Within HSE06, t-ZrO2:Sc (P42/nmc) with 12.5% Sc on the cation sublattice and 3.12% charge-compensating V_O on the O sublattice (σ = 0, single SQS configuration, Zr28Sc4O62) (remark: not checked against measurements) is found to have a calculated bandgap (counting any defect levels) of 5.6 eV.
Tetrakis(dimethylamido)hafnium adsorbed on a full inhibitor layer of trimethoxy(propyl)silane (bound by Si(nPr)(OMe)3 → SiC5H13O2* + CH3O*; 1.7 per nm²) on pristine (100) surface of TiN (cell footprint 1.78 nm²) was studied in rev-vdW-DF2//r²SCAN+rVV10 (remark: not checked against measurements; its electronic state is in doubt), where its adsorption energy of the intact molecule, negative when bound equals -0.55 eV.
Within r²SCAN + harmonic transition-state theory, an N dangling bond bonded to two Si, close to the interface of Si2N2O on (001) Si (0.9 Å into the amorphous Si2N2O from interface 1, total charge +1, reaction: among the atoms of N-H + H on an anion, a step that breaks Si-H, Si-Si, Si-H and N-H and forms Si-Si, Si-N and H-H) (remark: one path at one site in one model; a more direct path may be much lower; an end point may not be fully relaxed; more than one step, with one saddle converged; only H's modes are counted; no tunnelling; not checked against measurements) is found to have a kH/kD for the reverse reaction at 125 °C of 2.8 and a kH/kD for the reverse reaction at 400 °C of 2.2.
Within r²SCAN+SOC + Boltzmann transport with a constant relaxation time, TlCu4Se3 [P4/mmm] (r2SCAN structure) (remark: the same calculation in r2SCAN missed its lab check on Hall coefficients for a constant mean free path; the mean Hall coefficient's sign depends on the scattering that is assumed; so anisotropic that a polycrystal's value can lie far from the mean) is found to have a weak-field ordinary Hall coefficient at 295 K with the magnetic field along the a axis of -4.15 ×10⁻¹⁰ m³/C, a low-field ordinary Hall coeff. (295 K, B ∥ c, n-type negative) of 3.22 ×10⁻¹⁰ m³/C and a direction-averaged ordinary low-field Hall coefficient RH at 295 K (negative for electrons) of -1.69 ×10⁻¹⁰ m³/C.
the aqueous equilibrium C4H8NO4⁺ ⇌ C4H7NO4 + H⁺ (ligand, in any protonation state: L-aspartate) was studied in ωB97M-V/SMD//B3LYP-D4 with 12 explicit outer waters (remark: the method's mean absolute error on like measurements is 1.1 log units), where its pK_a at 25 °C equals 3.2 and its ΔG°_rxn(25 °C) equals 18.1 kJ/mol.
Within ωB97M-V//ωB97X-D3(BJ), the gas-phase dissociative ionization e⁻ + Ru(allyl)Br(CO)2 → RuBr(CO)2 + allyl⁺ + 2 e⁻ (remark: not checked against measurements) is found to have a thermochemical threshold Eth(0 K) of 10.33 eV.
Within r²SCAN+rVV10, the reaction O-H* + SiMe3(NMe2) → O-SiMe3* + HNMe2 (first ligand exchange) on Ge(100)-(2×1) with each dimer carrying OH on one atom and H on the other, OH always on the same side of the row (cell cross-section 1.28 nm² parallel to the surface) (remark: not checked against measurements) is found to have a pre-reaction adsorption energy, negative when bound of -0.84 eV, a reaction energy from separated reactants to separated products of -0.93 eV, an energy change from separated reactants to products still adsorbed on the surface of -1.28 eV and a desorption energy E_des (gaseous product) of 0.35 eV.
Zn at the Mg position in sellaite (MgF2) was studied in DD-RSH-CAM, where its d_min(Zn–F), q = +1 equals 1.81 Å, its displacement of Zn from the lattice site in charge state +1 equals 0.00 Å, its d_min(Zn–F), q = -2 equals 2.29 Å and its displacement of Zn from the lattice site in charge state -2 equals 0.71 Å.
Within LDA, wurtzite AlN with hafnium substituted on 6.25% of cation sites and a compensating cation-vacancy concentration of 2.08% of cation sites ((0001) growth plane, +1% biaxial strain, disorder represented by a single quasi-random Al44Hf3N48 supercell) (remark: not checked against measurements) is found to have a lattice constant a of 3.154 Å and a c-axis length of 4.923 Å.
the gas-phase reaction SiH3(NsBu2) + H2O → SiH3(OH) + HNsBu2 was studied in transition-state theory on PBE0-D3(BJ) (remark: not checked against measurements; the barrier from the reactants' complex may be much higher), where its log10 of the pseudo-first-order rate constant in s⁻¹ at 100 Pa of co-reactant and 200 °C equals -5.9, its log10 of the pseudo-first-order rate constant in s⁻¹ at 100 Pa of co-reactant and 300 °C equals -4.6 and its log10 of the pseudo-first-order rate constant in s⁻¹ at 100 Pa of co-reactant and 400 °C equals -3.7.
the reaction Mo(Cp)* + H* → Mo* + CpH* on Mo(110) was studied in optB88-vdW//rev-vdW-DF2 (remark: this method puts whole depositions too far uphill), where its energy of reaction with all species adsorbed separately equals 0.59 eV.
Within rev-vdW-DF2, an adlayer of NH on Ni-terminated δ-Ni2Si(100) (axes b < a < c) (1.05 nm² cell) is found to have a work function of the adsorbate-covered surface at 1.0 per nm² of 4.68 eV, an adsorbate Bader charge, averaged over the adlayer, at 1.0 adsorbates/nm² of -1.10 e, a work function of the adsorbate-covered surface at 3.8 per nm² of 4.26 eV, an adsorbate Bader charge, averaged over the adlayer, at 3.8 adsorbates/nm² of -1.12 e, a work function of the adsorbate-covered surface at 5.7 per nm² of 3.95 eV and an adsorbate Bader charge, averaged over the adlayer, at 5.7 adsorbates/nm² of -1.11 e.
The reaction HfCp(NMe2)3 → C11H22HfN3* + H* (by C-H scission; HfCp(NMe2)3 = (cyclopentadienyl)tris(dimethylamido)hafnium) at a full inhibitor layer of iodoethane (bound by EtI → C2H4* + I* + ½ H2; 2.7 per nm²) on pristine W(110) (cell footprint 1.48 nm²) was studied in r²SCAN+rVV10 (remark: an unconfirmed saddle; the inhibitors move aside, over an unknown barrier), where its d(C–H) of the reacting pair at the TS equals 2.19 Å, its d(H–W) of the reacting pair at the TS equals 1.84 Å and its d(C–W) of the reacting pair at the TS equals 3.30 Å.
the production of OH⁻ plus SnF by dissociative attachment of a free electron to vapor-phase SnF(OH) was studied in r²SCAN-D4//ωB97X-D3(BJ) (remark: not checked against measurements), where its thermochemical threshold Eth(0 K) equals 2.46 eV.
Within rev-vdW-DF2 on r²SCAN+rVV10 geometries, the reaction Si-O + H2O → Si-OH + H-O of one molecule with one Si-O bond in amorphous SiO2 of low density (at one 1.63 Å bond picked for a low transition state, with the attacked Si bonded to 4 O, and the leaving O to 2 Si at an angle of 125° to the bond) (remark: not checked against measurements; the glass is a bond-switching model) is found to have an insertion energy of the intact molecule from the gas phase to a site beside the bond in the empty glass of -0.50 eV.
The etch step (*Ge)2(*GeH)SiH + H2O(g) → (*Ge)(*GeH)SiH(OH) + *GeH (H2O breaking the Si-Ge back bond) on hydrogen-passivated Si0.5Ge0.5(100)-2×1 surface with a single H bonded to every dimer atom (Si center, neighbors before reaction H (1.49 Å), Ge (2.38 Å), Ge (2.39 Å) and Ge (2.45 Å), scission of the 2.39 Å bond, 1.22 nm² cell) was studied in transition-state theory on RPBE//r²SCAN+rVV10 (remark: r2SCAN+rVV10 missed its lab check on barriers; one random arrangement of the alloy), where its log₁₀[r(1 Torr, 25 °C)/s⁻¹] for reaction from the gas phase (r per free site) equals -23.6, its log₁₀[r(1 Torr, 250 °C)/s⁻¹] for reaction from the gas phase (r per free site) equals -12.5 and its log₁₀[r(1 Torr, 600 °C)/s⁻¹] for reaction from the gas phase (r per free site) equals -6.5.
Within rev-vdW-DF2, the reaction Ru(CO)5* → Ru(CO)4* + CO* on Al-terminated RuAl(100) (remark: this method missed its lab check) is found to have a transition-state energy relative to the adsorbed reactant of 0.28 eV and a transition-state energy referenced to the vapor-phase reactant of -1.90 eV.
Within PBEsol, Be-doped rutile TiO2 with 1 Be replacing Ti and 1 O vacancy per 16 formula units (lowest-energy configuration found, zero stress, space group P1) (remark: not checked against measurements; the rutile cell is partly reconstructed; the rutile cell can't hold a distortion that may lower it) is found to have a frequency of the lowest optical mode at Γ in the 47-atom cell without LO-TO splitting of 63 cm⁻¹ and a frequency of the hardest optical Γ mode in the 47-atom cell with no LO-TO correction of 884 cm⁻¹.
A Ga atom (bonded to 4 O; 3.42 Å from the defect) at an O vacancy (charge +2; the missing O was bonded to 2 In and 2 Zn; nearest metals Zn at 2.0 Å, In at 2.4 Å, In at 2.4 Å, Zn at 3.0 Å and Ga at 3.4 Å) in amorphous In-Ga-Zn-O (In:Ga:Zn = 1:1:2) was studied in HSE06 on r²SCAN geometries (remark: such values missed their lab check; a learned potential made the glass; includes a lasting rearrangement of the glass), where its ⁷¹Ga quadrupole coupling C_Q (eQV_zz/h) equals -12.8 MHz.
Al3 cluster adsorbed on graphene (best structure from the search, no reaction with the substrate) was studied in PBEsol (remark: the same calculation in r2SCAN+rVV10 missed its lab check), where its average adatom–adatom binding energy per atom of the cluster, isolated-adatom reference (positive = attractive) equals 0.33 eV, its detachment energy of one atom to an isolated adatom equals 0.92 eV, its formation energy per metal atom (reference: bulk metal) equals 2.22 eV and its mean adsorption energy per atom relative to free atoms (positive = exothermic) equals 1.59 eV.
Within rev-vdW-DF2, the decomposition of the PO adsorbate to O and P adatoms on mixed Al/Ir-terminated IrAl(110) is found to have an O-P bond length in the transition state (breaking bond) of 2.06 Å, a magnitude of the imaginary frequency at the transition state in the rigid-slab approximation of 199 cm⁻¹, a net QTAIM charge on the adsorbate in the transition state of -1.03 e and a ΔZPE‡ (forward) of -0.04 eV.
the reaction RhCl(PF3)2* + H* → Rh(PF3)2* + HCl* on Si-terminated MnP-type RhSi(011) (axes b < a < c) was studied in harmonic transition-state theory on RPBE//rev-vdW-DF2, where its log10 of the forward rate constant in s⁻¹ at 200 °C, per site at unit coverages equals 0.2, its log10 of the forward rate constant in s⁻¹ at 300 °C, per site at unit coverages equals 2.5, its log10 of the forward rate constant in s⁻¹ at 400 °C, per site at unit coverages equals 4.2 and its log10(k_rev/s⁻¹) at 300 °C, per site at unit coverages equals 9.3.
gaseous Rh(PF3)4 (name: tetrakis(trifluorophosphine)rhodium) was studied in ωB97X-D3(BJ), where its Hirshfeld partial charge on rhodium equals -0.04 e, its Hirshfeld charge on each trifluorophosphine ligand equals 0.02 e, its spin population (Hirshfeld) of the rhodium atom equals 0.47 and its Hirshfeld spin population on each trifluorophosphine ligand equals 0.14.
Within optB88-vdW//rev-vdW-DF2, the dissociation of adsorbed SiI3OH into adsorbed SiI3 and OH on the Si-terminated Mo3Si(110) surface (remark: not checked against measurements) is found to have an energy of reaction with all species adsorbed separately of 0.00 eV.
the gas-phase dissociation Ga(NEt2) → Ga + NEt2 was studied in r²SCAN-D4//ωB97X-D3(BJ) (remark: not checked against measurements), where its BDE at 0 K equals 2.97 eV.
Within r²SCAN+rVV10, the etch step CCl4(g) → CCl3 (near the surface, with no covalent bond to it) + Cl (on 2 Hf), where the CCl3 is held as a cation (CCl4 breaking its C-Cl bond) on bare monoclinic HfO2(001) (1.06 nm² cell) (remark: not checked against measurements; the surface is metastable, as it has a lower form) is found to have a binding energy of the reactant on the surface before reaction (negative if bound) of -0.68 eV.
Within HISS, Pt at the Ga position in ZnGaInO4 [P2/m, #10] (ordered cation arrangement, net magnetization 1 μB (q = +2), 0 μB (q = +1)) (remark: such values missed their lab check) is found to have a relaxation energy in charge state +2, from the equilibrium geometry of charge state +1 of 1.01 eV, a Huang–Rhys factor S for relaxation in charge state +2 from the geometry of charge state +1 of 31, an energy of the effective phonon mode at charge +2, 1D configuration coordinate for the +2/+1 transition of 28 meV, a relaxation energy in charge state +1, from the equilibrium geometry of charge state +2 of 1.13 eV, a Huang–Rhys factor S for relaxation in charge state +1 from the geometry of charge state +2 of 34 and an energy of the effective phonon mode at charge +1, 1D configuration coordinate for the +2/+1 transition of 29 meV.
an As_2O≡Ga• centre near the interface of Al2O3 on cation-terminated In0.5Ga0.5As(001) (0.5 Å into the In0.5Ga0.5As from interface 2, the lower cation-terminated (001) face of In0.5Ga0.5As against Al2O3, total charge 0, reaction: among the atoms of Ga• + HF, a step that breaks In-As, In-F, Al-O and O-H and forms Ga-F, In-H and Al-F) was studied in r2SCAN (remark: one path at one site in one model; the products have a lower arrangement; not checked against measurements), where its EFS − E(DB⁰) − E(HF, gas) equals -0.20 eV.
Within scalar-relativistic r²SCAN, an isolated pair of neutral Si and V atoms (lowest electronic state found, head-on collision, by centre-of-mass energy) (remark: not checked against measurements) is found to have a distance of closest approach at 300 eV of 0.673 Å, a distance of closest approach at 1000 eV of 0.440 Å and a distance of closest approach at 3000 eV of 0.288 Å.
the gas-phase electron-impact dissociative ionization NbO + e⁻ → Nb⁺ + O + 2e⁻ was studied in CCSD(T)//ωB97X-D3(BJ) (remark: not checked against measurements; a large triples correction; an atom's spin-orbit lowering may be too small), where its thermochemical threshold Eth(0 K) equals 14.51 eV.
Within r²SCAN+rVV10, the reaction O-H* + W(NtBu)2(NMe2)2 → O-W(NtBu)2(NMe2)* + HNMe2 (first ligand exchange) on hydroxylated α-Al2O3(0001), with 15.3 bridging OH per nm² (1.37 nm² cell) (remark: not checked against measurements; other bonds change too) is found to have a reaction energy from separated reactants to separated products of -1.47 eV and an energy change from separated reactants to products still adsorbed on the surface of -0.72 eV.
Cl on Si's site in diamond cubic Si [Fd-3m] (net spin 1 μB at charge +2 and 0 μB at charge +1) was studied in r²SCAN + one-dimensional multiphonon theory with HSE06 coupling (remark: the spin is unsure; may be a broken-symmetry spin state; one charge would lose its carrier to a band; such values missed their lab check badly, and real capture can be far faster), where its hole capture cross section by direct multiphonon emission at room temperature for the defect in charge state +1 equals 1.5e-16 cm².